[r²SCAN] monoclinic In₂ZnGeN₄ (space group Pc): modulus of rigidity (G) = 74 GPa, modulus of elasticity = 193 GPa
[r²SCAN] LuAlO3 (space group Pnma): modulus of rigidity (G) = 128 GPa, modulus of elasticity = 323 GPa
[r²SCAN] antiferroelectric orthorhombic lead hafnate: modulus of rigidity (G) = 79 GPa, modulus of elasticity = 198 GPa
[r²SCAN] rhombohedral Sn₇Ti₈BaO₂₄ (space group R3): modulus of rigidity (G) = 26 GPa, modulus of elasticity = 62 GPa
[r²SCAN] monoclinic Sn₆Ni₆Nb₅ (space group Cm): modulus of rigidity (G) = 73 GPa, modulus of elasticity = 186 GPa
[r²SCAN] triclinic Bi₇BeCuPd₁₅ (space group P1): modulus of rigidity (G) = 20 GPa, modulus of elasticity = 56 GPa
[r2SCAN+U] triclinic SnFe₆Rb₆Si₁₇O₄₈ (space group P1): modulus of rigidity (G) = 21 GPa, modulus of elasticity = 54 GPa
[r²SCAN] hexagonal CoBaSi₃O₉ (space group P-6c2): modulus of rigidity (G) = 65 GPa, modulus of elasticity = 168 GPa
[r²SCAN] YAlSi2 (space group P-3m1): modulus of rigidity (G) = 41 GPa, modulus of elasticity = 107 GPa
[r2SCAN+rVV10] trigonal MoW₁₈NS₃₄ (space group P3m1): modulus of rigidity (G) = 42 GPa, modulus of elasticity = 102 GPa
[r²SCAN] CdIn2S4 (space group Fd-3m): modulus of rigidity (G) = 24 GPa, modulus of elasticity = 66 GPa
[r²SCAN] orthorhombic Ba₂SiS₄ (barium thiosilicate) (space group Pnma): modulus of rigidity (G) = 16 GPa, modulus of elasticity = 43 GPa